Within r2SCANh, HfGeO4 [Cmmm] (-3.6% biaxial strain in (100), no Poisson relaxation) is found to have an onset of strong absorption (10 per μm) of 6.679 eV, a reflectance at 589 nm of 10.94 %, a refractive index at 589 nm of 1.988, an extinction coefficient at 589 nm of 0.000, a refractive index at 193 nm of 2.339 and an extinction coefficient at 193 nm of 0.130.

Within DFT-HSE06, Na2Li2TiS2O2 [C2/m] is found to have an onset of strong absorption (10 per μm) of 2.812 eV, a reflectance at 589 nm of 21.45 %, a refractive index at 589 nm of 2.691, an extinction coefficient at 589 nm of 0.281, a refractive index at 193 nm of 2.143 and an extinction coefficient at 193 nm of 0.973.

Within DFT-HSE06, MgAl2O4 spinel [Fd-3m] (+1.5% uniaxial strain along [111]) (remark: doubtful: the k-mesh, or the interpolation on it, may be too coarse) is found to have an onset of strong absorption (10 per μm) of 7.399 eV.

CaTiP2O8 [C2/m] (biaxial ε_∥ = +3.6%, (100) plane) was studied in CAM-B3LYP, where its onset of strong absorption (10 per μm) equals 7.631 eV, its reflectance at 589 nm equals 5.838 %, its refractive index at 589 nm equals 1.637, its extinction coefficient at 589 nm equals 0.000, its refractive index at 193 nm equals 1.839 and its extinction coefficient at 193 nm equals 0.000.

Within TASK, Ba2BiTaO6 [C2/m] (+1.5% uniaxial strain along [001]) is found to have an onset of strong absorption (10 per μm) of 4.290 eV, a reflectance at 589 nm of 13.61 %, a refractive index at 589 nm of 2.169, an extinction coefficient at 589 nm of 0.000, a refractive index at 193 nm of 2.548 and an extinction coefficient at 193 nm of 1.355.

ordered Mg0.5Zn0.5S0.5Te0.25Se0.25 [Pm] was studied in SOGGA11-X, where its onset of strong absorption (10 per μm) equals 5.566 eV, its reflectance at 589 nm equals 12.76 %, its refractive index at 589 nm equals 2.111, its extinction coefficient at 589 nm equals 0.000, its refractive index at 193 nm equals 3.088 and its extinction coefficient at 193 nm equals 0.460.

CuCN [P6mm] (fixed AuCN cell) was studied in rev-vdW-DF2, where its onset of strong absorption (10 per μm) equals 2.194 eV, its reflectance at 589 nm equals 21.74 %, its refractive index at 589 nm equals 2.673, its extinction coefficient at 589 nm equals 0.414, its refractive index at 193 nm equals 1.840 and its extinction coefficient at 193 nm equals 1.301. In experiments on unstrained CuCN (orthorhombic, C2221), the refractive index is 1.8 (at 589 nm, middle principal value).

Ba3GeSe4 [P4/mmm] (fixed Ba3GeS4 cell) was studied in DFT-HSE06, where its onset of strong absorption (10 per μm) equals 1.978 eV, its reflectance at 589 nm equals 35.09 %, its refractive index at 589 nm equals 3.434, its extinction coefficient at 589 nm equals 1.224, its refractive index at 193 nm equals 2.165 and its extinction coefficient at 193 nm equals 1.120.

Within B3LYP, β-GaSe (uniaxial strain ε = +1% along [0001]) is found to have an onset of strong absorption (10 per μm) of 3.857 eV, a reflectance at 589 nm of 21.79 %, a refractive index at 589 nm of 2.751, an extinction coefficient at 589 nm of 0.000, a refractive index at 193 nm of 1.990 and an extinction coefficient at 193 nm of 2.112. When unstrained GaSe (phase not stated) is measured, the refractive index is 3 (at 514 nm, coarsely rounded value).

Within PBE0-1/3, CrSi2 [Fddd] (+3.38% shear, axes [010] and [100]) is found to have an onset of strong absorption (10 per μm) of 2.409 eV, a reflectance at 589 nm of 45.27 %, a refractive index at 589 nm of 5.113, an extinction coefficient at 589 nm of 0.022, a refractive index at 193 nm of 4.356 and an extinction coefficient at 193 nm of 2.865. When CrSi2 (P6222) is measured, the refractive index is 5.697 (at 13776 nm, polycrystalline film).

Within rev-vdW-DF2, CuC2N3 [Cmcm] (+3.6% shear, axes [001] and [100]) is found to have an onset of strong absorption (10 per μm) of 2.615 eV, a reflectance at 589 nm of 19.26 %, a refractive index at 589 nm of 2.564, an extinction coefficient at 589 nm of 0.000, a refractive index at 193 nm of 1.506 and an extinction coefficient at 193 nm of 1.277.

Within DFT-HSE06, Sr4Zr3O10 [I4/mmm] is found to have an onset of strong absorption (10 per μm) of 5.814 eV, a reflectance at 589 nm of 10.55 %, a refractive index at 589 nm of 1.962, an extinction coefficient at 589 nm of 0.000, a refractive index at 193 nm of 2.594 and an extinction coefficient at 193 nm of 0.427.

BiF3 [Cmcm] was studied in r2SCAN+rVV10, where its onset of strong absorption (10 per μm) equals 5.901 eV, its reflectance at 589 nm equals 9.000 %, its refractive index at 589 nm equals 1.857, its extinction coefficient at 589 nm equals 0.000, its refractive index at 193 nm equals 3.017 and its extinction coefficient at 193 nm equals 1.110. As measured, BiF3 (phase not stated) has a refractive index of 1.64 (at 10000 nm).

Within TPSSh, CuCNTe [P6_3mc] is found to have an onset of strong absorption (10 per μm) of 3.602 eV, a reflectance at 589 nm of 16.80 %, a refractive index at 589 nm of 2.389, an extinction coefficient at 589 nm of 0.000, a refractive index at 193 nm of 1.527 and an extinction coefficient at 193 nm of 1.116.

Within DFT-r2SCAN, ordered Ba0.5Ca0.5Al2O4 [Pm] (-2.25% biaxial strain in (100), no Poisson relaxation) is found to have an onset of strong absorption (10 per μm) of 6.037 eV, a reflectance at 589 nm of 8.433 %, a refractive index at 589 nm of 1.819, an extinction coefficient at 589 nm of 0.000, a refractive index at 193 nm of 2.136 and an extinction coefficient at 193 nm of 0.244.

Within DFT-r2SCAN, Ga2GeS5 [Cmcm] is found to have an onset of strong absorption (10 per μm) of 2.199 eV, a reflectance at 589 nm of 27.41 %, a refractive index at 589 nm of 3.163, an extinction coefficient at 589 nm of 0.314, a refractive index at 193 nm of 2.157 and an extinction coefficient at 193 nm of 1.668.

Ca3CdS4 [Pmmm] was studied in EV93, where its onset of strong absorption (10 per μm) equals 3.559 eV, its reflectance at 589 nm equals 18.13 %, its refractive index at 589 nm equals 2.483, its extinction coefficient at 589 nm equals 0.000, its refractive index at 193 nm equals 2.328 and its extinction coefficient at 193 nm equals 1.733.

CdB2O4 [Cccm] was studied in SCAN, where its onset of strong absorption (10 per μm) equals 5.540 eV, its reflectance at 589 nm equals 8.154 %, its refractive index at 589 nm equals 1.799, its extinction coefficient at 589 nm equals 0.000, its refractive index at 193 nm equals 2.055 and its extinction coefficient at 193 nm equals 0.299.

Within v2-sregTM, 4H-ZnS [P6_3mc] (biaxial ε_∥ = +1%, (11-20) plane) is found to have an onset of strong absorption (10 per μm) of 3.764 eV, a reflectance at 589 nm of 20.26 %, a refractive index at 589 nm of 2.637, an extinction coefficient at 589 nm of 0.002, a refractive index at 193 nm of 2.333 and an extinction coefficient at 193 nm of 2.100. Experimentally, unstrained ZnS (phase not stated) has a refractive index of 2.35 (at 589 nm, 293 K).

Within SCAN0, Ba2OTe [P4/nmm] (biaxial ε_∥ = -3%, (001) plane) is found to have an onset of strong absorption (10 per μm) of 4.420 eV, a reflectance at 589 nm of 13.88 %, a refractive index at 589 nm of 2.187, an extinction coefficient at 589 nm of 0.000, a refractive index at 193 nm of 2.634 and an extinction coefficient at 193 nm of 1.239.

Within r2SCAN+D3(BJ), TiSeS4 [P2/m] (-1.2% biaxial strain in the (100) plane) is found to have an onset of strong absorption (10 per μm) of 1.134 eV, a reflectance at 589 nm of 35.13 %, a refractive index at 589 nm of 3.095, an extinction coefficient at 589 nm of 1.522, a refractive index at 193 nm of 0.798 and an extinction coefficient at 193 nm of 2.123.

Na2AlH5 [P4/mmm] (biaxial ε_∥ = +1.2%, (110) plane) was studied in DFT (LDA), where its onset of strong absorption (10 per μm) equals 4.631 eV, its reflectance at 589 nm equals 10.56 %, its refractive index at 589 nm equals 1.963, its extinction coefficient at 589 nm equals 0.002, its refractive index at 193 nm equals 2.311 and its extinction coefficient at 193 nm equals 1.744.

Within DFT-PBEsol, Pb5ZnS3Te3 [P3m1] is found to have an onset of strong absorption (10 per μm) of 1.152 eV, a reflectance at 589 nm of 60.52 %, a refractive index at 589 nm of 5.979, an extinction coefficient at 589 nm of 3.446, a refractive index at 193 nm of 1.201 and an extinction coefficient at 193 nm of 1.830.

Within HSEsol, Li9NSe3 [Pm-3m] is found to have an onset of strong absorption (10 per μm) of 4.608 eV, a reflectance at 589 nm of 13.94 %, a refractive index at 589 nm of 2.191, an extinction coefficient at 589 nm of 0.000, a refractive index at 193 nm of 2.682 and an extinction coefficient at 193 nm of 2.000.

Within HSE12, GaAlS3 [Cmc2_1] is found to have an onset of strong absorption (10 per μm) of 4.973 eV, a reflectance at 589 nm of 17.32 %, a refractive index at 589 nm of 2.426, an extinction coefficient at 589 nm of 0.000, a refractive index at 193 nm of 3.346 and an extinction coefficient at 193 nm of 1.339.

Within DFT-r2SCAN, CsSbN2 [Fd-3m] is found to have an onset of strong absorption (10 per μm) of 2.333 eV, a reflectance at 589 nm of 19.34 %, a refractive index at 193 nm of 2.139 and an extinction coefficient at 193 nm of 0.684.

LaF3 [P63/mmc] (+2% uniaxial strain along [0001], other dimensions held) was studied in GW (G₀W₀@PBEsol), where its onset of strong absorption (10 per μm) equals 11.14 eV, its reflectance at 589 nm equals 4.919 %, its refractive index at 589 nm equals 1.570, its extinction coefficient at 589 nm equals 0.000, its refractive index at 193 nm equals 1.643 and its extinction coefficient at 193 nm equals 0.000. When unstrained LaF3 (tysonite, P-3c1) is measured, the refractive index is 1.6 (single crystal).

Within DFT-HSE06, Mg4PbSiO8 [P3m1] is found to have an onset of strong absorption (10 per μm) of 4.325 eV, a reflectance at 589 nm of 7.900 %, a refractive index at 589 nm of 1.782, an extinction coefficient at 589 nm of 0.000, a refractive index at 193 nm of 1.627 and an extinction coefficient at 193 nm of 0.167.

Within TASK, Pd2Se3 [Cmcm] is found to have an onset of strong absorption (10 per μm) of 1.415 eV, a reflectance at 589 nm of 40.98 %, a refractive index at 589 nm of 3.770, an extinction coefficient at 589 nm of 1.672, a refractive index at 193 nm of 1.655 and an extinction coefficient at 193 nm of 1.401.

Within DFT-HSE06, InGa4AlAs6 [Pmm2] (fixed InGa4AlP6 cell) is found to have an onset of strong absorption (10 per μm) of 3.111 eV, a reflectance at 589 nm of 27.81 %, a refractive index at 589 nm of 3.231, an extinction coefficient at 589 nm of 0.004, a refractive index at 193 nm of 1.946 and an extinction coefficient at 193 nm of 2.943.

orthorhombic SiS2 [Ibam] (biaxial ε_∥ = -1.5%, (010) plane) was studied in rev-vdW-DF2, where its onset of strong absorption (10 per μm) equals 3.866 eV, its reflectance at 589 nm equals 17.06 %, its refractive index at 589 nm equals 2.407, its extinction coefficient at 589 nm equals 0.000, its refractive index at 193 nm equals 2.900 and its extinction coefficient at 193 nm equals 1.546.

Within r2SCAN+D3(BJ), N [C222_1] (at a pressure of 1 GPa) is found to have an onset of strong absorption (10 per μm) of 8.268 eV, a reflectance at 589 nm of 3.666 %, a refractive index at 589 nm of 1.474, an extinction coefficient at 589 nm of 0.000, a refractive index at 193 nm of 1.636 and an extinction coefficient at 193 nm of 0.000. As measured, N2 (solid) at ambient pressure has a refractive index of 1.22 (4 K).